At the r2SCAN+rVV10 level, tetragonal Ag2BaS2 (I4_1/amd) shows a basal-plane hole effective mass of 0.56 m_e and a c-axis hole mass m_h,c of 2.5 m_e.

According to r2SCAN+rVV10, monoclinic Y4Sb2PSe (P2/m) has an unscreened plasma energy of the conduction electrons of 3.64 eV, a smallest principal Drude plasma energy ħω_p of 3.59 eV, a first (lowest) plasmon energy of 0.95 eV, a transparency window width above the plasmon energy of 0.00 eV, a solar energy absorption of an opaque layer of 63 % and a visible light transmittance of a 10 nm film of 44 %.

At the r2SCAN meta-GGA level, tetragonal Sn2Cu2Sr (I4/mmm) shows a distance between the nearest copper and tin atoms of 2.60 angstrom and a distance between the nearest strontium and tin atoms of 3.51 angstrom.

According to r2SCAN meta-GGA, monoclinic NaPH2 (sodium dihydrogen phosphide) (C2/c) has a mean Bader effective charge Q_B of Na of 0.86 e, a mean Bader effective charge Q_B of P of 0.26 e and a mean Bader effective charge Q_B of H of -0.56 e.

According to r2SCAN+rVV10, Ba3GeO (Pnma) has a 2p-projected electron count per O site in the occupied bands of 5.3 and a mean energy of the filled oxygen 2p states measured from the valence band edge of -3.52 eV.

According to HSE06 hybrid DFT, rhombohedral U3PaRb3Se8 (R-3m) has a computed smallest direct band-gap energy E_g,dir of 0.67 eV.

According to r2SCAN meta-GGA, orthorhombic ZnRu2V (Cmcm) has a ΔE_f of -0.28 eV/atom.

According to r2SCAN meta-GGA, monoclinic Sn4GaBa2 (P2_1/m) has a partial DOS of Ba 5d states at E_F per eV and Ba atom of 0.29, a partial DOS of Ga 4s states at E_F per eV and Ga atom of 0.053, a partial DOS of Ga 4p states at E_F per eV and Ga atom of 0.14, a partial DOS of Sn 5s states at E_F per eV and Sn atom of 0.028 and a partial DOS of Sn 5p states at E_F per eV and Sn atom of 0.23.

According to r2SCAN meta-GGA, Ba2Mg4Zn3Ga (P-4m2) has a volume per atom of 26.3 Å³/atom.

According to r2SCAN+rVV10, triclinic SnGa4La5Sb10 (P1) has a 5d-projected electron count per La site in the occupied bands of 2.1, an E_F-referenced center of mass of the occupied La 5d partial DOS of -2.58 eV, a 4f-projected electron count per La site in the occupied bands of 0.2, an E_F-referenced center of mass of the occupied La 4f partial DOS of -1.57 eV, a 4s-projected electron count per Ga site in the occupied bands of 1.2 and an E_F-referenced center of mass of the occupied Ga 4s partial DOS of -6.32 eV.

At the r2SCAN meta-GGA level, trigonal Mg2SrRb3F9 (P-3m1) shows a conduction-band density-of-states effective mass of 0.49 m_e, an effective density of states in the conduction band at 300 K of 8.6e+18 per cm³, a splitting between the lowest and second-lowest conduction bands of 1.92 eV, a valence-band hole effective mass of 6.6 m_e, a density-of-states mass m_d* for holes of 18 m_e and a hole effective density of states (Nv) at 300 K of 1.8e+21 per cm³.

According to r2SCAN meta-GGA, rhombohedral YLi3Se3 (R-3) has an electron effective mass of 1.20 m_e.

At the r2SCAN meta-GGA level, orthorhombic Cu2BaS2 (Fddd) shows a mean Bader effective charge Q_B of Ba of 1.43 e, a mean Bader effective charge Q_B of Cu of 0.42 e and a mean Bader effective charge Q_B of S of -1.14 e.

At the r2SCAN meta-GGA level, trigonal RhScSb2 (P-3m1) shows an unscreened plasma energy of the conduction electrons of 3.27 eV, a first (lowest) plasmon energy of 16.59 eV, a solar energy absorption of an opaque layer of 50 %, a visible light transmittance of a 10 nm film of 24 %, a width of the hyperbolic frequency range of 0.00 eV and an average interband contribution to Im(ε) in the 800–2500 nm range of 21.

According to r2SCAN meta-GGA, triclinic Au3Pt2Pd6 (P-1) has a 4d-projected electron count per Pd site in the occupied bands of 9.3, an E_F-referenced center of mass of the occupied Pd 4d partial DOS of -2.42 eV, a 5d-projected electron count per Pt site in the occupied bands of 9.0, an E_F-referenced center of mass of the occupied Pt 5d partial DOS of -2.72 eV, a 5d-projected electron count per Au site in the occupied bands of 9.7 and an E_F-referenced center of mass of the occupied Au 5d partial DOS of -4.08 eV.

At the r2SCAN+rVV10 level, monoclinic Hg2AsCl2 (C2/m) shows a computed bandgap of 1.70 eV.